Relaxed structures from a DFT study of Si on C's site next to vanadium (V, which isn't a vacancy) on Si's site in SiC (P63mc); 4H polytype

They can include metastable forms, forms that only their symmetry keeps from distorting, and reference structures, such as a clean host or a free molecule. Many lattices were held, and may come from another functional. Learned potentials proposed many of the starting structures, and made any amorphous part.

A supercell with the defect (47 C, 48 Si and 1 V atoms, charge -1, net moment 2 μB), relaxed in r2SCAN:
96
Lattice="9.2337 5.3311 0 -9.2337 5.3311 0 0 5.3311 10.0772" pbc="T T T"
Si 4.617 2.666 0
Si 1.538 7.998 0
Si -1.536 2.666 1.595
C 1.612 2.666 1.891
C -6.152 5.328 1.888
C 3.075 5.328 1.887
C 6.119 5.264 1.895
C -3.114 5.396 1.895
C 0.038 5.399 1.896
C -4.617 7.995 1.891
C -1.539 8.001 1.891
C 1.539 7.996 1.892
C 4.544 7.997 1.89
C 0.036 10.597 1.895
Si -4.618 4.441 2.517
Si 1.542 4.442 2.517
Si 4.594 4.415 2.519
Si -6.123 7.101 2.516
Si -3.087 7.141 2.524
Si 0.01 7.143 2.525
Si 3.048 7.1 2.516
Si 1.562 9.746 2.519
Si -1.538 9.77 2.526
Si 0.152 1.692 2.553
Si -1.537 4.616 2.555
Si 6.006 7.022 2.552
C 1.542 4.437 4.41
C -1.537 4.475 4.439
C -6.15 7.099 4.409
C -3.075 7.118 4.426
C 0 7.119 4.426
C 3.075 7.099 4.409
C 6.13 7.098 4.433
C -4.623 9.767 4.415
C -1.538 9.775 4.427
C 1.548 9.767 4.415
C 4.617 9.768 4.409
C 0.03 12.428 4.434
Si -3.088 5.336 5.039
Si 0.012 5.337 5.039
Si 3.076 5.328 5.04
Si -7.682 7.994 5.046
Si -4.624 7.992 5.035
Si 1.548 7.993 5.035
Si 4.607 7.994 5.045
Si 7.696 8 5.002
Si -3.085 10.664 5.039
Si 0.01 10.664 5.04
Si 3.081 10.659 5.041
Si -1.538 8.001 5.075
C 0.024 5.319 6.907
C -4.641 7.987 6.905
C 1.563 7.988 6.905
C 4.611 7.998 6.924
C 6.131 10.649 6.906
C -6.155 10.662 6.928
C -3.082 10.683 6.907
C 0.005 10.683 6.907
C 3.076 10.662 6.928
C -1.539 13.33 6.908
C 1.544 13.331 6.926
C -1.539 7.996 6.985
Si -1.54 6.135 7.534
Si -3.152 8.927 7.538
Si 0.074 8.928 7.539
Si 1.539 6.223 7.56
Si -6.164 8.889 7.565
Si 3.084 8.888 7.565
Si 6.151 8.877 7.554
Si -4.622 11.56 7.561
Si -1.539 11.553 7.55
Si 1.543 11.561 7.561
Si 4.615 11.553 7.56
Si 0.003 14.21 7.555
C -1.54 5.998 9.362
V -1.539 7.995 9.399
C 6.143 8.856 9.448
C -3.267 8.996 9.366
C 0.191 8.998 9.367
C -1.539 11.548 9.449
C 0.011 14.188 9.449
C 1.532 6.226 9.455
C -6.186 8.893 9.454
C 3.108 8.892 9.453
C -4.637 11.576 9.452
C 1.559 11.579 9.452
C 4.622 11.556 9.454
Si -4.641 8.011 10.076
Si 1.564 8.011 10.076
Si 6.154 10.632 10.075
Si -6.159 10.666 10.072
Si -3.101 10.68 10.075
Si 0.025 10.682 10.076
Si 3.082 10.665 10.071
Si -1.539 13.325 10.071
Si 0.001 15.964 10.076

A supercell with the defect (47 C, 48 Si and 1 V atoms, charge -1, net moment 2 μB), relaxed in HSE06:
96
Lattice="9.2337 5.3311 0 -9.2337 5.3311 0 0 5.3311 10.0772" pbc="T T T"
Si 4.617 2.667 0
Si 1.538 7.999 0
Si -1.536 2.665 1.601
C 1.613 2.666 1.89
C -6.152 5.328 1.888
C 3.075 5.328 1.887
C 6.118 5.263 1.895
C -3.114 5.397 1.895
C 0.038 5.399 1.896
C -4.616 7.995 1.892
C -1.539 8.001 1.892
C 1.539 7.996 1.892
C 4.544 7.996 1.889
C 0.036 10.596 1.895
Si -4.617 4.441 2.517
Si 1.542 4.441 2.517
Si 4.594 4.415 2.519
Si -6.122 7.1 2.516
Si -3.086 7.142 2.525
Si 0.01 7.143 2.526
Si 3.047 7.1 2.515
Si 1.563 9.746 2.519
Si -1.538 9.77 2.526
Si 0.155 1.69 2.555
Si -1.537 4.619 2.557
Si 6.003 7.02 2.553
C 1.542 4.436 4.41
C -1.537 4.476 4.44
C -6.15 7.099 4.409
C -3.074 7.118 4.427
C -0.001 7.119 4.427
C 3.076 7.098 4.408
C 6.129 7.098 4.434
C -4.623 9.767 4.415
C -1.538 9.774 4.429
C 1.548 9.767 4.415
C 4.616 9.767 4.41
C 0.031 12.428 4.435
Si -3.089 5.336 5.038
Si 0.013 5.337 5.038
Si 3.076 5.327 5.04
Si -7.682 7.994 5.046
Si -4.625 7.992 5.034
Si 1.549 7.992 5.034
Si 4.606 7.993 5.046
Si 7.696 8 5
Si -3.086 10.665 5.038
Si 0.01 10.664 5.039
Si 3.081 10.659 5.04
Si -1.538 8.001 5.077
C 0.025 5.319 6.906
C -4.642 7.987 6.904
C 1.564 7.988 6.904
C 4.611 7.999 6.925
C 6.13 10.649 6.906
C -6.155 10.662 6.929
C -3.083 10.684 6.906
C 0.005 10.684 6.906
C 3.076 10.662 6.928
C -1.539 13.33 6.907
C 1.544 13.331 6.926
C -1.539 7.996 6.991
Si -1.54 6.131 7.532
Si -3.156 8.93 7.536
Si 0.078 8.93 7.537
Si -1.539 11.554 7.55
Si 1.539 6.223 7.56
Si -6.164 8.889 7.566
Si 3.085 8.888 7.566
Si 6.152 8.877 7.555
Si -4.622 11.56 7.562
Si 1.543 11.561 7.562
Si 4.615 11.553 7.56
Si 0.002 14.209 7.555
C -1.54 5.997 9.36
V -1.539 7.996 9.402
C 6.143 8.855 9.449
C -3.269 8.998 9.363
C 0.192 8.999 9.364
C -1.539 11.548 9.449
C 0.011 14.188 9.449
C 1.532 6.226 9.455
C -6.186 8.893 9.455
C 3.108 8.892 9.454
C -4.637 11.576 9.452
C 1.559 11.579 9.453
C 4.622 11.556 9.454
Si -4.641 8.012 10.074
Si 1.564 8.012 10.074
Si 6.155 10.632 10.074
Si -6.159 10.666 10.071
Si -3.102 10.68 10.074
Si 0.025 10.682 10.074
Si 3.082 10.665 10.07
Si -1.539 13.325 10.07
Si 0 15.964 10.075

A supercell with the defect (47 C, 48 Si and 1 V atoms, charge -1, net moment 2 μB), relaxed in PBEsol:
96
Lattice="9.2337 5.3311 0 -9.2337 5.3311 0 0 5.3311 10.0772" pbc="T T T"
Si 1.561 2.675 0.003
Si 4.616 2.666 0.001
Si -3.096 5.349 0.002
Si 6.151 5.305 0.002
Si 0.02 5.352 0.003
Si 1.538 7.999 0.002
Si 4.595 8.006 0.003
Si 0.004 10.638 0.003
Si -1.536 2.666 1.54
C 1.609 2.667 1.893
C -6.152 5.328 1.889
C 3.074 5.328 1.888
C 6.12 5.266 1.897
C -3.113 5.393 1.897
C 0.038 5.397 1.898
C -4.617 7.995 1.892
C -1.539 8.002 1.891
C 1.539 7.997 1.892
C 4.547 7.997 1.892
C 0.034 10.599 1.898
Si -4.617 4.441 2.518
Si 1.542 4.442 2.519
Si 4.593 4.416 2.522
Si -6.124 7.1 2.519
Si -3.086 7.142 2.526
Si 0.009 7.144 2.527
Si 3.048 7.099 2.518
Si 1.563 9.747 2.522
Si -1.538 9.771 2.526
Si 0.146 1.695 2.553
Si -1.536 4.61 2.554
Si 6.013 7.025 2.551
C 1.543 4.436 4.41
C -1.537 4.47 4.437
C -6.151 7.099 4.411
C -3.074 7.117 4.425
C -0.001 7.118 4.425
C 3.077 7.098 4.41
C 6.134 7.101 4.431
C -4.622 9.767 4.417
C -1.537 9.774 4.426
C 1.548 9.768 4.416
C 4.616 9.768 4.41
C 0.026 12.43 4.433
Si -3.089 5.335 5.037
Si 0.013 5.336 5.037
Si 3.076 5.328 5.043
Si -7.683 7.994 5.047
Si -4.624 7.992 5.035
Si 1.548 7.992 5.035
Si 4.608 7.994 5.046
Si 7.696 8 5.005
Si -3.083 10.665 5.037
Si 0.009 10.664 5.038
Si 3.081 10.659 5.043
Si -1.538 8.001 5.076
C 0.024 5.32 6.907
C -4.64 7.986 6.906
C 1.563 7.987 6.907
C 4.611 7.998 6.926
C 6.13 10.649 6.906
C -6.155 10.662 6.931
C -3.081 10.684 6.907
C 0.004 10.685 6.908
C 3.076 10.662 6.93
C -1.539 13.331 6.91
C 1.544 13.331 6.928
C -1.539 7.996 6.977
Si -1.541 6.138 7.53
Si -3.149 8.926 7.533
Si 0.07 8.927 7.535
Si 1.538 6.223 7.563
Si -6.163 8.889 7.566
Si 3.083 8.888 7.566
Si 6.152 8.879 7.555
Si -4.621 11.558 7.562
Si -1.539 11.553 7.553
Si 1.542 11.56 7.563
Si 4.616 11.553 7.562
Si 0.002 14.211 7.556
V -1.539 7.995 9.346
C -1.54 6.012 9.367
C 6.144 8.86 9.449
C -3.253 8.988 9.372
C 0.177 8.991 9.373
C 1.534 6.224 9.457
C -6.181 8.891 9.456
C 3.103 8.891 9.455
C -4.633 11.572 9.453
C -1.539 11.551 9.451
C 1.556 11.576 9.453
C 4.62 11.554 9.456
C 0.01 14.193 9.45
Si -6.156 10.664 10.074
Si 3.08 10.663 10.073
Si -1.539 13.328 10.072

A supercell with the defect (47 C, 48 Si and 1 V atoms, charge -1, net moment 2 μB), relaxed in RPBE:
96
Lattice="9.2337 5.3311 0 -9.2337 5.3311 0 0 5.3311 10.0772" pbc="T T T"
Si 1.563 2.676 0.002
Si 4.617 2.666 0.001
Si -3.097 5.35 0.002
Si 6.151 5.303 0.002
Si 0.021 5.352 0.002
Si 1.538 7.999 0.002
Si 4.593 8.008 0.002
Si 0.004 10.636 0.003
Si -1.536 2.666 1.561
C 1.61 2.667 1.893
C -6.152 5.328 1.889
C 3.074 5.328 1.888
C 6.12 5.266 1.897
C -3.114 5.394 1.897
C 0.038 5.397 1.898
C -4.617 7.995 1.892
C -1.539 8.002 1.891
C 1.539 7.996 1.893
C 4.546 7.998 1.892
C 0.035 10.598 1.897
Si -4.617 4.441 2.518
Si 1.542 4.442 2.518
Si 4.593 4.416 2.522
Si -6.123 7.099 2.519
Si -3.086 7.142 2.526
Si 0.009 7.144 2.527
Si 3.048 7.099 2.518
Si 1.563 9.747 2.522
Si -1.538 9.771 2.526
Si 0.148 1.695 2.554
Si -1.537 4.611 2.555
Si 6.011 7.025 2.551
C 1.543 4.436 4.41
C -1.537 4.471 4.438
C -6.151 7.098 4.41
C -3.074 7.117 4.425
C -0.001 7.118 4.425
C 3.076 7.098 4.409
C 6.133 7.1 4.432
C -4.623 9.767 4.416
C -1.537 9.775 4.425
C 1.548 9.767 4.416
C 4.616 9.767 4.41
C 0.027 12.43 4.433
Si -3.089 5.336 5.037
Si 0.013 5.337 5.037
Si 3.076 5.327 5.043
Si -7.683 7.994 5.047
Si -4.624 7.992 5.034
Si 1.548 7.992 5.035
Si 4.607 7.994 5.046
Si 7.696 8 5.003
Si -3.084 10.665 5.037
Si 0.009 10.664 5.038
Si 3.081 10.658 5.043
Si -1.538 8.001 5.074
C 0.025 5.32 6.907
C -4.641 7.986 6.906
C 1.563 7.987 6.906
C 4.611 7.998 6.926
C 6.129 10.649 6.906
C -6.155 10.662 6.931
C -3.081 10.685 6.906
C 0.004 10.685 6.907
C 3.076 10.662 6.93
C -1.539 13.331 6.909
C 1.544 13.331 6.928
C -1.539 7.996 6.976
Si -1.541 6.137 7.529
Si -3.15 8.927 7.532
Si 0.072 8.928 7.534
Si 1.538 6.223 7.562
Si -6.163 8.889 7.567
Si 3.083 8.888 7.566
Si 6.152 8.878 7.555
Si -4.621 11.559 7.562
Si -1.539 11.554 7.552
Si 1.542 11.56 7.563
Si 4.616 11.553 7.562
Si 0.002 14.211 7.556
C -1.54 6.002 9.365
V -1.539 7.995 9.364
C 6.143 8.858 9.449
C -3.262 8.994 9.37
C 0.186 8.996 9.371
C 0.01 14.191 9.45
C 1.533 6.225 9.456
C -6.183 8.892 9.456
C 3.105 8.891 9.454
C -1.539 11.549 9.451
C -4.635 11.574 9.453
C 1.557 11.577 9.453
C 4.621 11.555 9.456
Si -6.157 10.664 10.073
Si 3.08 10.664 10.072
Si -1.539 13.327 10.071
